At the AM05 level, Nb₂Pt₃ (#139) shows an enthalpy of formation of -0.52 eV/atom.
According to LDA+SOC, WRh₂ (#71) has an enthalpy of formation of -0.19 eV/atom.
At the PBEsol level, Pb₂Si₅C (#35) shows an enthalpy of formation of 0.52 eV/atom.
At the r²SCAN+rVV10+SOC level, Si5Ge3Sn2 (R3m) shows an enthalpy of formation of 0.09 eV/atom.
At the PET-OMAD-S+D3(BJ) (machine-learned potential) level, Sn₂HfS₂Se₄ (#156) shows an enthalpy of formation of -0.77 eV/atom.
At the r2SCAN level, TaRh2Zn (I4/mmm) shows an enthalpy of formation of -0.65 eV/atom.
According to HSE06, Ti3Ir2Pd (P4/mmm) (remark: doubtful: it includes the strain energy of another functional's geometry) has an enthalpy of formation of -0.87 eV/atom.
At the PET-OMAD-S (machine-learned potential) level, GaBP₂ (#26) shows an enthalpy of formation of -0.26 eV/atom.
According to SevenNet-l3i5 (machine-learned potential), V₂NbMoC₃ (#160) has an enthalpy of formation of -0.27 eV/atom.
According to MS2, Zn2SnO4 (Cmmm) has an enthalpy of formation of -1.61 eV/atom.
At the PET-MAD-S 1.6 (machine-learned potential) level, Sn3Cd2HgTe6 (P3m1) shows an enthalpy of formation of -0.24 eV/atom.
According to HSE06, YAl₂Ga₂ (#139) has an enthalpy of formation of -0.30 eV/atom.
According to PET-OMat-S (machine-learned potential), TiNbMoSi (P4mm) has an enthalpy of formation of -0.37 eV/atom.
At the r²SCAN-L level, CaRuRhP₂ (#119) shows an enthalpy of formation of -0.94 eV/atom.
According to PET-OMAD-S (machine-learned potential), ZrVW₄ (#216) has an enthalpy of formation of 0.14 eV/atom.
According to r2SCAN, AlInS₂Se (#9) has an enthalpy of formation of -0.95 eV/atom.